Simulation summary

[LDA+U] SnCuO2 (P4mm), 2D form, 2L (remark: doubtful): density of electronic states g(E) within roughly 0.2 eV on either side of the Fermi level = 0.376 states/eV per atom
[PBE] Co2NiSi6 (P-3m1), (11-20) slab, 7.5 Å thick film: density of electronic states g(E) within roughly 0.2 eV on either side of the Fermi level = 0.526 states/eV per atom